DFT results

We ran r2SCAN meta-GGA on RuAl (CsCl prototype) with Al replaced by Mn at the Σ5 [001](210) STGB (2.51 solute atoms per nm²) and found that its closest Mn-Ru approach is 2.57 Å, its closest Mn-Al approach is 2.74 Å, its minimum Mn-Mn internuclear distance is 2.98 Å, its segregation-induced normal expansion of the grain boundary, relative to the undecorated boundary is 0.02 Å and its manganese solute magnetic moment is 3.35 Bohr magnetons.